Simulation summary

According to HISS, a (0 0 1)-oriented Ta5Sb4 surface (#87) (7.0 Å slab) (remark: doubtful: it includes the strain energy of another functional's geometry) has a surface formation energy of 1.97 J/m^2.
According to r2SCAN+SOC, a (1 0 0)-oriented BaScP surface (#129) (10.5 Å slab) (remark: doubtful: it includes the strain energy of another functional's geometry) has a surface formation energy of 0.81 J/m^2.
At the HSE06 hybrid DFT level, a (0001)-oriented Ta3Te4 surface (#176) (8.9 Å slab) (remark: doubtful: it includes the strain energy of another functional's geometry) shows a surface formation energy of 0.91 J/m^2.
According to r2SCAN meta-GGA, a (0 0 1)-oriented Co5Ni2 surface (#12) (10.8 Å slab) has a surface formation energy of 2.66 J/m^2.